DFT results

According to r²SCAN molecular dynamics, the recoil ejection of F from the surface of rearranged form of amorphous HfO2 with F (kick along the outward normal to the F atom, which has 1 F-Hf bond to the surface and is outermost, 1.19 nm² cell at 0 K, one trajectory after a recoil of 7.929 eV) (remark: the fragment may still share charge with the slab where its flight was stopped; a learned potential made the glass) has a gain in potential energy (at 6.23 fs) of 1.63 eV, a gain in potential energy (at 13.47 fs) of 3.40 eV, a gain in potential energy (at 20.51 fs) of 4.43 eV, a gain in potential energy (at 30.24 fs) of 5.31 eV, a gain in potential energy (at 41.34 fs) of 5.81 eV and a gain in potential energy (at 51.42 fs) of 6.05 eV.
At the r²SCAN molecular dynamics level, one impact of a neutral 25 eV Ar atom on β-Si3N4(0001) with 6.0 NH2 and 6.0 NH per nm² (incident along the normal, on a line that passes 1.55 Å from H 0.1 Å above the top and 0.40 Å from H 0.8 Å below the top, slab at 0 K, depths below the host's highest atom, negative above it) (remark: one trajectory, not a mean) shows a gain in potential energy (at 37.1 fs) of 9.82 eV, a gain in potential energy (at 54.4 fs) of 12.93 eV, a gain in potential energy (at 91.4 fs) of 12.92 eV, a gain in potential energy (at 119.8 fs) of 8.72 eV, a gain in potential energy (at 160.8 fs) of 7.72 eV and a gain in potential energy (at 186.6 fs) of 6.41 eV.